DFT results

Q: What does r2SCAN on HSE06 geometries give for Au on the Ga site in indium gallium zinc oxide InGaZnO4 [P2/m] (Ga and Zn ordered in rows, charge -1, spin 1/2, about Cs symmetry, nucleus: In with 6 O at 2.15 to 2.22 Å, 3.64 Å from the atom with the most spin, mean of 2 alike)?
A: The quadrupolar coupling constant C_Q of ¹¹⁵In is 156 MHz and the Voronoi atomic spin population ρ is 0.000 electrons.

Task: estimate the HSE06 result for P on the O site in bixbyite In2O3 (charge +2, spin 1/2, about C1 symmetry, nucleus: In with 5 O at 2.09 to 2.22 Å and 1 P at 2.64 Å, 2.64 Å from the atom with the most spin) (remark: this charge is never the stable one).
Answer: quadrupolar coupling constant C_Q of ¹¹⁵In 133 MHz, η 0.49, Voronoi atomic spin population ρ 0.029 electrons, N_s↑ − N_s↓ in the atom's PAW sphere 0.002 electrons, p-orbital spin population in the atom's PAW sphere 0.008 electrons and d-orbital spin population in the atom's PAW sphere 0.007 electrons